[LDA] As₂Au₃Cu₃ (Fmmm) (remark: doubtful: it includes the strain energy of another functional's geometry): excess enthalpy over a mechanical mixture of Pm3̄m Cu₃As and Pm3̄m Au₃As = -6.028 meV/atom